CdHg₄Te₅ (Imm2, #44) by GGA-PBEsol => enthalpy of formation -0.19 eV/atom
HfZrSnN (P-6m2) by GGA-PBEsol => enthalpy of formation -1.22 eV/atom
SrGeCl (R-3m) by r²SCAN => enthalpy of formation -1.64 eV/atom
NbPS (Immm) by PET-MAD-S 1.6 (machine-learned potential) => enthalpy of formation -0.97 eV/atom
Ag₄Al (Cmmm, #65) by GAM => enthalpy of formation 0.21 eV/atom
Ta₂Ti₄CN₂ (C2, #5) by HSE (remark: doubtful: it includes the strain energy of another functional's geometry) => enthalpy of formation -1.08 eV/atom
HgTlBiSnBr₄ (Cm, #8) by WC (remark: doubtful: it includes the strain energy of another functional's geometry) => enthalpy of formation -0.58 eV/atom
Cs2CdMgI2Br4 (I4/mmm) by GGA-PBEsol => enthalpy of formation -1.46 eV/atom
Au5Ge (C2/m) by GGA-PBEsol => enthalpy of formation 0.04 eV/atom
BaCu₂Sb₂ (P4/nmm, #129) by r²SCAN => enthalpy of formation -0.55 eV/atom
Rb₂PdF₂Cl₂ (Pmm2, #25) by LAK (remark: doubtful: it includes the strain energy of another functional's geometry) => enthalpy of formation -2.12 eV/atom
GeSi₃ (I4̄2d, #122) by LAK => enthalpy of formation 0.02 eV/atom
TaAu (P4/nmm, #129), (4,4) superlattice by r²SCAN => enthalpy of formation -0.09 eV/atom
In₂Al₂N₃P (C2, #5) by r²SCAN => enthalpy of formation -0.66 eV/atom
MgCu₂SiS₂Se₂ (C2, #5) by r2SCAN+D3(BJ) (remark: doubtful: it includes the strain energy of another functional's geometry) => enthalpy of formation -0.76 eV/atom
TaAu₃ (P4/mmm, #123) by HSE (remark: doubtful: it includes the strain energy of another functional's geometry) => enthalpy of formation -0.05 eV/atom
Y₂HfInN (P4/mmm, #123) by TM => enthalpy of formation -0.98 eV/atom
GaB₃As₃Sb (P3m1, #156) by r²SCAN => enthalpy of formation 0.08 eV/atom
LiYPdPb (F4̄3m, #216) by MS2 => enthalpy of formation -0.72 eV/atom
Ga₂PbBr₆ (R3, #146) by r2SCAN+D3(BJ) => enthalpy of formation -1.12 eV/atom
Ti₂Cu₄Ni₂B (I4/mmm, #139) by HSE => enthalpy of formation 0.07 eV/atom
La5ScIn2N2 (I4/mmm) by HSE => enthalpy of formation -0.98 eV/atom
YPt₂Al₃ (P6/mmm, #191) by r²SCAN => enthalpy of formation -1.10 eV/atom
Rb₂Ca₂H₄ClF (I4/mmm, #139) by GGA-PBEsol => enthalpy of formation -1.22 eV/atom
Mg₂SCl₂ (P3̄m1, #164) by vdW-DF3-opt2 => enthalpy of formation -1.91 eV/atom
K₂SnHfTe₂Se₂ (P2/m, #10) by r²SCAN => enthalpy of formation -1.09 eV/atom
HgAsP (P3m1, #156) by vdW-DF3-opt2 (remark: doubtful: it includes the strain energy of another functional's geometry) => enthalpy of formation 0.07 eV/atom
AgAuNi₁₀ (C2/m, #12) by GGA-PBEsol => enthalpy of formation 0.11 eV/atom
diruthenium trioxide (R3̄c, #167) by r²SCAN => enthalpy of formation -0.92 eV/atom
YScCO (P63mc) by r²SCAN => enthalpy of formation -2.06 eV/atom
Rb₂MgI₃Cl (Immm, #71) by SevenNet-l3i5 (machine-learned potential) => enthalpy of formation -1.55 eV/atom
Mg₃PtZn₂ (P4/mmm, #123) by HSE => enthalpy of formation -0.39 eV/atom